Calculated properties

a mean-field microkinetic model on RPBE//rev-vdW-DF2 (worse than guessing on published processes) gives thermal ALD of TiSi2 on Si-terminated C49-TiSi2(021) (axes a < c < b) from TiCpCl3, then Si3H8 (doses: 10 Pa for 2 s then 100 Pa for 10 s, with 5 s purges) (remark: this model missed its lab check; the model has no sink for the precursor's carbon, so any that stays limits growth; no growth of TiSi2; that may be false, as this functional puts deposition too far uphill) a net growth per cycle (GPC) of Si at 100 °C of 0.00 atoms/nm², a net growth per cycle (GPC) of Ti at 100 °C of 0.00 atoms/nm², a net growth per cycle (GPC) of Si at 200 °C of 0.00 atoms/nm², a net growth per cycle (GPC) of Ti at 200 °C of 0.00 atoms/nm², a net growth per cycle (GPC) of Si at 300 °C of 0.00 atoms/nm² and a net growth per cycle (GPC) of Ti at 300 °C of 0.00 atoms/nm².
a mean-field microkinetic model on optB88-vdW//rev-vdW-DF2 (worse than guessing on published processes) gives thermal ALD of ZrSi2 on Si-terminated ZrSi2(021) (axes c < a < b) from ZrI4, then Si2H6 (doses: 10 Pa for 2 s then 100 Pa for 10 s, with 5 s purges) (remark: this model missed its lab check; some by-products' volatility is assumed; no growth of ZrSi2; that may be false, as this functional puts deposition too far uphill) a net growth per cycle (GPC) of Si at 100 °C of 0.00 atoms/nm², a net growth per cycle (GPC) of Zr at 100 °C of 0.00 atoms/nm², a net growth per cycle (GPC) of Si at 200 °C of 0.00 atoms/nm² and a net growth per cycle (GPC) of Zr at 200 °C of 0.00 atoms/nm².
a mean-field microkinetic model on rev-vdW-DF2 (worse than guessing on published processes) gives thermal ALD of Ti5Si3 on Si/Ti-terminated Ti5Si3(0001) from Ti(N(CH3)2)2Cl2, then SiH4 (doses: 10 Pa for 2 s then 100 Pa for 10 s, with 5 s purges) (remark: this model missed its lab check; growth from the precursor alone may be false; the model has no sink for the precursor's carbon, so any that stays limits growth; no growth of Ti5Si3, with solid SiC favoured; that may be false, as this functional puts deposition too far uphill; the precursor alone deposits more if its residues can form a compound) a net growth per cycle (GPC) of Si at 400 °C of 0.00 atoms/nm² and a net growth per cycle (GPC) of Ti at 400 °C of 0.00 atoms/nm².